Calculated properties

Ru (space group Fm-3m), in shear on (111) along [-1-12], other stresses relaxed by RPBE (remark: not checked against measurements; in r2SCAN an instability sets in before the peak) → engineering shear strain at peak shear stress 24.5 %